Computed values

crystal & system & method & remark & activation energy barrier (E$_{a}$) [eV] & E$_{a}$,rev (from adsorbed products) [eV] & energetic span of the reaction path, desorption included (largest rise from any state to a later one) [eV] \\
\hline
H-terminated Si$_{0.75}$Ge$_{0.25}$(001)-(2×1), pseudomorphically strained to Si (−1.0%) & reaction H* + H* → H2(g) (recombinative desorption) at neighbouring atoms of two dimers in one row (Ge-H and Ge-H), 2.36 nm² surface cell & RPBE//r²SCAN+rVV10 & r2SCAN+rVV10 missed its lab check on barriers; one random arrangement of the alloy & 1.40 & -0.02 & 1.42 \\